Computed values

Within DFT-r2SCAN, a Zn atom (bonded to 4 O; 3.10 Å from the defect) at interstitial H (charge -1; as H on metal; nearest metals Ga at 1.6 Å, In at 2.9 Å, Zn at 2.9 Å, In at 3.1 Å and Zn at 3.1 Å) in underdense amorphous InGaZnO$_{4}$ of density 4.75 g/cm³ (remark: such values missed their lab check; a learned potential made the glass; the structure isn't a minimum in HSE06; usually not the lowest form at this charge; includes a lasting rearrangement of the glass) is found to have a C_Q(⁶⁷Zn) of 18.0 MHz and an electric-field-gradient (EFG) asymmetry η of 0.66.